Computed values

crystal, space group, functional, "near-Fermi-level density of states (DOS, window half-width ≈ 0.2 eV) [states/eV per atom]"
MgAl3, Cmmm, r2SCAN, 0.351